DFT results

formula, space group, system, method, remark, result, observed
wurtzite AlN, P63mc, "Pb substituting for Al, under +1% of biaxial strain in the (0001) plane, 6.25% Pb", PBE+rVV10L, -, computed width of the largest electronic gap close to EF 2.093 eV; computed electronic gap between occupied and empty levels 0.000 eV, "undoped AlN (adamantine, P63mc): band gap 6.2 eV (300 K)"
alumotantite (AlTaO4), -, -, r²SCAN, -, formation enthalpy -3.21 eV per atom, -
NiAuSn8(010) slab, C222, film 5.8 angstroms in thickness, PBE, -, E_vac − EF 4.18 eV, -
Bi2Sb2Se3Te3, Cm, -, r2SCAN+rVV10, -, computed width of the largest electronic gap close to EF 0.281 eV; computed electronic gap between occupied and empty levels 0.281 eV, -
Ti2Mo3, -, "(100) film, about 13 Å thick ({211} on the underlying cubic axes)", PBEsol, -, E_vac − EF 3.51 eV, -
WMo3SSe7, Cm, -, r2SCAN+D3(BJ), -, average layer-to-layer distance 6.468 angstrom, -
Y3InGa2N6, Cm, -, PBEsol, -, formation enthalpy -0.86 eV per atom, -
BaSr3Cl8, Pm-3m, -, HSE06, doubtful: it includes the strain energy of another functional's geometry, formation energy referenced to the Fm-3m phases of SrCl2 and BaCl2 6.235 meV/atom, -
FeSb3, Im-3, "Sn-for-Sb substitution, substitution level 1/24", PBEsol, -, substitution energy E_sub 0.35 eV, -
Na3LiBrCl3, R3m, -, PET-OMat-S (machine-learned potential), -, bulk modulus 17 GPa, -
Ti3Se4Te2, P-3m1, -, optB88-vdW, -, density of states within about 0.4 eV of the Fermi energy 0.413 states/eV per atom, -
Ga6PNAs3Sb, P1, "Ge-for-As substitution (site 3 of 3), substitution level 1/12", PBE, -, density of states within about 0.4 eV of the Fermi energy 0.106 states/eV per atom, -